Computed values

## Pm-3m Mg3NF3(100) on Pnnm FeAs2(101)
r2SCAN+rVV10 results
work of separation: 0.842 J/m²
shortest distance across: 2.31 Å
interface dipole: -1.33 eV

## WC-type ZrTe(10-10)/tetragonal CdSiAs<sub>2</sub>(101) stack
r2SCAN+rVV10 results
remark: this method failed a lab check: work of separation
work of separation: 0.197 J/m²